Computed values

Task: estimate the HSE06 result for W₂OF₈ (C2/m) (+3.6% biaxial strain in the (001) plane, other dimensions held).
Answer: calculated energy band gap 1.10 eV

Task: estimate the GFN1-xTB (tight binding) result for fluorite-type nickel disilicide (+2.25% shear strain between [110] and [001]).
Answer: softest optical mode frequency at q = 0 (negative if unstable) 172.2 1/cm

Q: What does rev-vdW-DF2 give for Mo₃NbCN₃ (P3m1)?
A: The density of electronic states g(E) within roughly 0.2 eV on either side of the Fermi level is 0.324 states/eV per atom.

Task: estimate the HISS result for Sc₂CuAuTe₄ (I4̄2m).
Answer: calculated smallest valence-to-conduction band gap at the same k-point 2.039 eV and directional harmonic mean hole mass ⟨1/m_h*⟩⁻¹ 1.042 m0